At the DD-r²SCAN level, La on Hf's site in monoclinic HfO2 [P21/c] (in its lowest form at each charge) (remark: not checked against measurements) shows a V_rel (q = -1, EF = VBM) of 14.5 Å^3, a relaxation volume (charge state -1, electron reservoir at the CBM) of 13.3 Å^3, a dΔE_f/dε for (001) in-plane biaxial strain (positive in tension), q = -1, εF = 0 at the VBM of -300 meV/% and a strain derivative of the defect formation energy under uniaxial tension along [100], charge state -1, Fermi level at the VBM of -123 meV/%.
According to DFT (r2SCAN), substitutional Zn on the Si site in 3C-SiC (lowest-energy structure taken separately for each charge) (remark: not checked against measurements) has a V_rel (q = 0) of 4.7 Å^3, a slope of the defect formation energy versus biaxial strain in the (001) plane (tensile positive) for charge state 0 of -91 meV/%, a strain sensitivity of the defect formation energy under [110] uniaxial tensile stress, signed minimum over orientations (q = 0) of -59 meV/% and a highest slope of formation energy vs. tensile strain among defect orientations, uniaxial stress along [110], charge 0 of -37 meV/%.